Computed values

## CaIr₄Si₂ [P4₂/mnm, No. 136], neutral Ir(Ca), 28-site supercell, all Δμ = 0 relative to the elemental phases
DFT-PBEsol results
formation energy: 4.26 eV

## Sr₅Al₆ [P6̄m2, No. 187], neutral V(Sr) (16-fold site), supercell of 33 atoms, under aluminum-rich conditions
WC results
remark: doubtful: it includes the strain energy of another functional's geometry
formation energy: 1.03 eV